Simulation summary

zinc-blende SiC; DFT-LDA (remark: doubtful: it includes the strain energy of another functional's geometry); relative energy vs. the P3m1 polymorph: -777.7 meV/atom